Calculated properties

At the r²SCAN level, an O atom (bonded to 1 In, 1 Ga and 2 Zn; 3.39 Å from the defect) at interstitial H (charge +1; as a hydroxyl; nearest metals Zn at 2.3 Å, Zn at 2.4 Å, In at 2.6 Å, Zn at 2.7 Å and Ga at 2.9 Å) in low-density amorphous InGaZnO4 (4.75 g/cm³) (remark: not checked against measurements; a learned potential made the glass; without the cell's charged background, about 0.2 eV higher per unit of positive charge; with the core hole its sign may differ) shows an O 1s binding energy shift without final-state effects, relative to the O average in the defect-free film of -0.38 eV and an initial-state O 1s core-level binding energy shift relative to the same atom in the defect-free structure of 0.10 eV.